Simulation summary

ωB97M-V/SMD//B3LYP-D4 run on reaction SiF3-H + HF2⁻ in water with NH4⁺, breaking the Si-H bond, with 3 extra water molecules treated explicitly, 1 mol L⁻¹ preassembled etchant, via an associative pathway (remark: this method missed its lab check) finished: electronic energy of the fourth transition state relative to the separated reactants (Si-F forms and H transfer) = -60.1 kJ/mol, IM4 adduct electronic energy relative to the sum of the isolated reactant energies = -88.7 kJ mol⁻¹, electronic energy of the fifth transition state relative to the separated reactants (Si-H breaks and H transfer) = -56.1 kJ/mol, product complex (PC) electronic energy relative to infinitely separated reactants = -176.5 kJ mol⁻¹
ωB97M-V/SMD//B3LYP-D4 run on HF2⁻ attack on a TaO(OH)2-OTaO(OH)2 cluster representing Ta2O5 with Ta–O bond rupture in aqueous medium, plus 4 explicit H2O, etchant conc. 1 M, route beginning with attachment of the incoming group to the metal (remark: this method missed its lab check; includes the metal's uptake of water; the metal may hold too few waters; forms with a further bridge, which can be much lower, were left out) finished: TS4 electronic energy relative to infinitely separated reactants (Ta-O bond scission) = -181.3 kJ mol⁻¹, product complex (PC) electronic energy relative to infinitely separated reactants = -203.7 kJ mol⁻¹